{"formula": "Zr4Mo4CN7", "sg": "Pm", "case": "neutral N interstitial, 32-atom cell", "xc": "HSEsol", "density of states within about 0.4 eV of the Fermi level [states/eV per atom]": 0.241}
{"formula": "orthorhombic La₂InGe", "sg": "Amm2", "case": "In_La× center (next to 3 Ge and 4 In), 28-atom cell", "xc": "HSE12s", "density of states within about 0.4 eV of the Fermi level [states/eV per atom]": 0.645}
{"formula": "tetragonal Sc₄ZrCu₅", "sg": "P4/mmm", "case": "Sc_Zr× center, 40-atom cell", "xc": "MS-B86bl", "density of states within about 0.4 eV of the Fermi level [states/eV per atom]": 0.802}
{"formula": "InNiSn", "sg": "F-43m", "case": "neutral In-on-Ni antisite, 24-atom cell", "xc": "DFT (r2SCAN)", "density of states within about 0.4 eV of the Fermi level [states/eV per atom]": 0.331}